Simulation summary

DFT-r2SCAN gives an O atom (bonded to 1 Ga and 2 Zn; 1.59 Å from the defect) at interstitial H (charge +1; as a hydroxyl; nearest metals Zn at 2.3 Å, Ga at 2.4 Å, Zn at 2.6 Å, Zn at 2.8 Å and Ga at 3.1 Å) in gallium zinc oxide (amorphous, 2 Ga per 1 Zn) (remark: not checked against measurements; a learned potential made the glass; without the cell's charged background, about 0.2 eV higher per unit of positive charge; with the core hole its sign may differ) an initial-state chemical shift of the O 1s binding energy from its mean in the defect-free film of 0.08 eV and an O 1s binding energy shift in the initial-state approximation, relative to the same atom without the defect of 0.59 eV.
DFT-r2SCAN gives an O atom (bonded to 2 In and 2 Zn; 3.44 Å from the defect) at an O vacancy (charge +2; the missing O was bonded to 2 In and 1 Zn; nearest metals In at 2.0 Å, In at 2.1 Å, Zn at 2.3 Å, Ga at 3.1 Å and Zn at 3.2 Å) in reduced-density amorphous InGaZnO<sub>4</sub> (ρ = 5.24 g cm⁻³) (remark: not checked against measurements; a learned potential made the glass; includes a lasting rearrangement of the glass; without the cell's charged background, about 0.2 eV higher per unit of positive charge; with the core hole its sign may differ) an initial-state chemical shift of the O 1s binding energy from its mean in the defect-free film of 0.05 eV and an O 1s binding energy shift in the initial-state approximation, relative to the same atom without the defect of 0.15 eV.
DFT-r2SCAN predicts that an O atom (bonded to 3 In; 3.64 Å from the defect) at an O vacancy holding two H (charge 0; as two H on metals; the missing O was bonded to 4 In; nearest metals In at 2.0 Å, In at 2.1 Å, In at 2.9 Å, In at 3.2 Å and In at 3.6 Å) in amorphous form of In<sub>2</sub>O<sub>3</sub> (remark: not checked against measurements; a learned potential made the glass; the structure isn't a minimum in HSE06; with the core hole its sign may differ) has an initial-state chemical shift of the O 1s binding energy from its mean in the defect-free film of -0.36 eV and an O 1s binding energy shift in the initial-state approximation, relative to the same atom without the defect of -0.32 eV.
DFT-r2SCAN predicts that an O atom (bonded to 4 In; to 3 In and 1 Zn without the defect; 2.35 Å from the defect) at an O vacancy holding one H (charge -1; as H on metal; the missing O was bonded to 3 In and 1 Zn; nearest metals Ga at 1.7 Å, In at 1.7 Å, In at 2.5 Å, In at 2.9 Å and Zn at 3.2 Å) in amorphous In-Ga-Zn oxide (In:Ga:Zn = 4:1:1) (remark: not checked against measurements; a learned potential made the glass; metals trap two of the electrons, and in HSE06 such forms are almost never as stable as charge +1; without the cell's charged background, about 0.2 eV higher per unit of positive charge; with the core hole its sign may differ) has an initial-state chemical shift of the O 1s binding energy from its mean in the defect-free film of -0.14 eV and an O 1s binding energy shift in the initial-state approximation, relative to the same atom without the defect of -0.21 eV.
DFT-r2SCAN gives an O atom (bonded to 4 In; 2.82 Å from the defect) at interstitial H (charge -1; as a hydroxyl; nearest metals Zn at 2.5 Å, Zn at 2.6 Å, In at 2.6 Å, In at 2.6 Å and In at 2.8 Å) in indium zinc oxide (amorphous, 2 In per 1 Zn) (remark: not checked against measurements; a learned potential made the glass; it may ionize in a larger cell; metals trap two of the electrons, and in HSE06 such forms are almost never as stable as charge +1; includes a lasting rearrangement of the glass; without the cell's charged background, about 0.2 eV higher per unit of positive charge; with the core hole its sign may differ) an initial-state chemical shift of the O 1s binding energy from its mean in the defect-free film of 0.17 eV and an O 1s binding energy shift in the initial-state approximation, relative to the same atom without the defect of -0.21 eV.
DFT-r2SCAN gives an O atom (bonded to 2 In and 2 Ga; 3.13 Å from the defect) at an O vacancy (charge +2; the missing O was bonded to 2 In, 1 Ga and 1 Zn; nearest metals In at 2.1 Å, Zn at 2.4 Å, Ga at 2.4 Å, In at 2.7 Å and In at 3.5 Å) in a-InGaZnO (In:Ga:Zn = 2:1:1) (remark: not checked against measurements; a learned potential made the glass; the structure isn't a minimum in HSE06; without the cell's charged background, about 0.2 eV higher per unit of positive charge; with the core hole its sign may differ) an initial-state chemical shift of the O 1s binding energy from its mean in the defect-free film of 0.44 eV and an O 1s binding energy shift in the initial-state approximation, relative to the same atom without the defect of 0.12 eV.
DFT-r2SCAN predicts that an O atom (neighbours Ga at 1.85 Å (which has 6 O), Ga at 1.96 Å (5 O), In at 2.01 Å (5 O); 2.88 Å from the defect) at an O vacancy holding one H (charge -1; as H on metal; the missing O was bonded to 1 In and 2 Ga; nearest metals Ga at 1.9 Å, Ga at 2.1 Å, In at 2.2 Å, In at 3.5 Å and Ga at 3.7 Å) in indium gallium oxide (amorphous, 1 In per 1 Ga) (remark: not checked against measurements; a learned potential made the glass; metals trap two of the electrons, and in HSE06 such forms are almost never as stable as charge +1; without the cell's charged background, about 0.2 eV higher per unit of positive charge; with the core hole its sign may differ) has an initial-state chemical shift of the O 1s binding energy from its mean in the defect-free film of -0.50 eV and an O 1s binding energy shift in the initial-state approximation, relative to the same atom without the defect of -0.78 eV.
DFT-r2SCAN predicts that an O atom (bonded to 2 Ga and 2 Zn; 3.77 Å from the defect) at interstitial H (charge +1; as a hydroxyl; nearest metals Ga at 2.5 Å, Ga at 2.6 Å, In at 2.9 Å, In at 3.3 Å and Zn at 3.5 Å) in amorphous In-Ga-Zn oxide (In:Ga:Zn = 1:3:2) (remark: not checked against measurements; a learned potential made the glass; without the cell's charged background, about 0.2 eV higher per unit of positive charge; with the core hole its sign may differ) has an initial-state chemical shift of the O 1s binding energy from its mean in the defect-free film of 0.29 eV and an O 1s binding energy shift in the initial-state approximation, relative to the same atom without the defect of 0.17 eV.
DFT-r2SCAN gives an O atom (bonded to 1 In, 1 Ga and 1 Zn; 2.89 Å from the defect) at an O vacancy holding one H (charge +1; as H on metal; the missing O was bonded to 4 In; nearest metals In at 2.0 Å, In at 2.3 Å, In at 2.4 Å, In at 2.4 Å and In at 3.4 Å) in amorphous In-Ga-Zn oxide (In:Ga:Zn = 3:1:2) (remark: not checked against measurements; a learned potential made the glass; the structure isn't a minimum in HSE06; includes a lasting rearrangement of the glass; without the cell's charged background, about 0.2 eV higher per unit of positive charge; with the core hole its sign may differ) an initial-state chemical shift of the O 1s binding energy from its mean in the defect-free film of 0.07 eV and an O 1s binding energy shift in the initial-state approximation, relative to the same atom without the defect of 0.22 eV.
DFT-r2SCAN gives an O atom (neighbours Ga at 1.85 Å (which has 4 O), Ga at 1.88 Å (3 O), Zn at 2.18 Å (5 O); 2.71 Å from the defect) at an O vacancy (charge 0; the missing O was bonded to 3 Ga; nearest metals Ga at 1.5 Å, Ga at 1.9 Å, Ga at 2.5 Å, Ga at 3.1 Å and Ga at 3.5 Å) in gallium zinc oxide (amorphous, 5 Ga per 1 Zn) (remark: not checked against measurements; a learned potential made the glass; with the core hole its sign may differ) an initial-state chemical shift of the O 1s binding energy from its mean in the defect-free film of -0.09 eV and an O 1s binding energy shift in the initial-state approximation, relative to the same atom without the defect of -0.37 eV.
DFT-r2SCAN predicts that an O atom (bonded to 3 Ga; 3.65 Å from the defect) at interstitial H (charge +1; as a hydroxyl; nearest metals Ga at 2.3 Å, Ga at 2.6 Å, Ga at 2.7 Å, Ga at 2.8 Å and Ga at 2.9 Å) in amorphous Ga2O3 (remark: not checked against measurements; a learned potential made the glass; includes a lasting rearrangement of the glass; without the cell's charged background, about 0.2 eV higher per unit of positive charge; with the core hole its sign may differ) has an initial-state chemical shift of the O 1s binding energy from its mean in the defect-free film of 0.09 eV and an O 1s binding energy shift in the initial-state approximation, relative to the same atom without the defect of 0.06 eV.
DFT-r2SCAN predicts that an O atom (neighbours Ga at 1.79 Å (which has 4 O), Zn at 1.96 Å (3 O), In at 2.14 Å (5 O); 2.43 Å from the defect) at interstitial H (charge -1; as H on metal; nearest metals Zn at 1.7 Å, In at 1.8 Å, In at 2.7 Å, Zn at 3.3 Å and In at 3.4 Å) in amorphous In-Ga-Zn oxide (In:Ga:Zn = 1:3:6) (remark: not checked against measurements; a learned potential made the glass; usually not the lowest form at this charge; without the cell's charged background, about 0.2 eV higher per unit of positive charge; with the core hole its sign may differ) has an initial-state chemical shift of the O 1s binding energy from its mean in the defect-free film of -0.27 eV and an O 1s binding energy shift in the initial-state approximation, relative to the same atom without the defect of -0.94 eV.
DFT-r2SCAN predicts that an O atom (bonded to 1 In, 1 Ga and 2 Zn; 3.52 Å from the defect) at an O vacancy (charge 0; the missing O was bonded to 2 In and 2 Zn; nearest metals Zn at 1.7 Å, In at 1.7 Å, In at 2.3 Å, Zn at 3.0 Å and Ga at 3.5 Å) in a-InGaZnO (In:Ga:Zn = 1:1:2) (remark: not checked against measurements; a learned potential made the glass; the structure isn't a minimum in HSE06; with the core hole its sign may differ) has an initial-state chemical shift of the O 1s binding energy from its mean in the defect-free film of 0.20 eV and an O 1s binding energy shift in the initial-state approximation, relative to the same atom without the defect of -0.02 eV.
DFT-r2SCAN predicts that an O atom (bonded to 2 In and 2 Ga; to 1 In and 2 Ga without the defect; 2.99 Å from the defect) at an O vacancy (charge 0; the missing O was bonded to 1 In and 2 Ga; nearest metals Ga at 1.4 Å, Ga at 2.0 Å, In at 2.1 Å, Ga at 3.4 Å and Ga at 3.4 Å) in indium gallium oxide (amorphous, 1 In per 2 Ga) (remark: not checked against measurements; a learned potential made the glass; with the core hole its sign may differ) has an initial-state chemical shift of the O 1s binding energy from its mean in the defect-free film of 0.84 eV and an O 1s binding energy shift in the initial-state approximation, relative to the same atom without the defect of 0.21 eV.
DFT-r2SCAN predicts that an O atom (bonded to 4 In; 3.90 Å from the defect) at an O vacancy holding one H (charge -1; as H on metal; the missing O was bonded to 3 In and 1 Zn; nearest metals In at 1.7 Å, In at 2.0 Å, In at 2.3 Å, In at 3.5 Å and In at 3.9 Å) in amorphous In-Ga-Zn oxide (In:Ga:Zn = 10:1:1) (remark: not checked against measurements; a learned potential made the glass; it may ionize in a larger cell; metals trap two of the electrons, and in HSE06 such forms are almost never as stable as charge +1; without the cell's charged background, about 0.2 eV higher per unit of positive charge; with the core hole its sign may differ) has an initial-state chemical shift of the O 1s binding energy from its mean in the defect-free film of -0.04 eV and an O 1s binding energy shift in the initial-state approximation, relative to the same atom without the defect of 0.01 eV.
DFT-r2SCAN predicts that an O atom (bonded to 2 In and 1 Zn; 2.84 Å from the defect) at an O vacancy (charge +2; the missing O was bonded to 2 In and 2 Zn; nearest metals Zn at 1.9 Å, In at 2.2 Å, In at 2.3 Å, Zn at 2.6 Å and Ga at 3.2 Å) in a-InGaZnO (In:Ga:Zn = 5:1:6) (remark: not checked against measurements; a learned potential made the glass; without the cell's charged background, about 0.2 eV higher per unit of positive charge; with the core hole its sign may differ) has an initial-state chemical shift of the O 1s binding energy from its mean in the defect-free film of -0.15 eV and an O 1s binding energy shift in the initial-state approximation, relative to the same atom without the defect of 0.23 eV.